DFT results

TiW (Cmmm), +3% [010] uniaxial strain
functional: EAM (force field)
remark: without LO-TO splitting
ω<sub>max</sub>(Γ): 282 cm^-1

Ir<sub>4</sub>PtNi<sub>2</sub>Al (R-3m)
functional: PET-OMat-S (machine-learned potential)
remark: without LO-TO splitting
ω<sub>max</sub>(Γ): 408 cm^-1

Ca<sub>4</sub>SnAs (I4mm)
functional: MACE-MPA-0 (machine-learned potential)
remark: without LO-TO splitting
ω<sub>max</sub>(Γ): 212 cm^-1

SnSi<sub>3</sub> (P-4m2), +2.25% [110] uniaxial strain
functional: GFN1-xTB (tight binding)
remark: without LO-TO splitting
ω<sub>max</sub>(Γ): 450 cm^-1

SnSi<sub>5</sub>C<sub>6</sub> (P3m1)
functional: PET-MAD-S 1.6 (machine-learned potential)
remark: without LO-TO splitting
ω<sub>max</sub>(Γ): 924 cm^-1

SnSiO4 (Pnc2)
functional: GGA-PBEsol
remark: without LO-TO splitting
ω<sub>max</sub>(Γ): 803 cm^-1

NbRu2IrO8 (Cmm2)
functional: PET-OMat-S (machine-learned potential)
remark: without LO-TO splitting
ω<sub>max</sub>(Γ): 732 cm^-1

MgYAuPb (F-43m), -1% biaxial strain parallel to (001)
functional: SevenNet-0 (machine-learned potential)
remark: without LO-TO splitting
ω<sub>max</sub>(Γ): 174 cm^-1

ZnSiN2 (P3m1)
functional: MACE-MPA-0 (machine-learned potential)
remark: without LO-TO splitting
ω<sub>max</sub>(Γ): 963 cm^-1

manganese(II) iodide, 2D slab
functional: MACE-MPA-0 (machine-learned potential)
remark: not the ground state; without LO-TO splitting
ω<sub>max</sub>(Γ): 185 cm^-1

ScPb2BiS6 (Fm-3m)
functional: PET-OMAD-S (machine-learned potential)
remark: without LO-TO splitting
ω<sub>max</sub>(Γ): 389 cm^-1

zirconium nitride (P6<sub>3</sub>/mmc)
functional: DFT-LDA
remark: without LO-TO splitting
ω<sub>max</sub>(Γ): 474 cm^-1

Fe<sub>2</sub>Co<sub>2</sub>PdNi (P4/mmm)
functional: EAM (force field)
remark: without LO-TO splitting
ω<sub>max</sub>(Γ): 276 cm^-1

B2Se3 (R-3c)
functional: r2SCAN+rVV10
remark: without LO-TO splitting
ω<sub>max</sub>(Γ): 768 cm^-1

KNaH2S2 (Pm), -1.5% biaxial strain in the (001) plane
functional: GGA-PBE
remark: without LO-TO splitting
ω<sub>max</sub>(Γ): 2570 cm^-1

Li<sub>2</sub>TaSbO<sub>6</sub> (R3)
functional: CHGNet 0.3.0+D3(BJ) (machine-learned potential)
remark: without LO-TO splitting
ω<sub>max</sub>(Γ): 680 cm^-1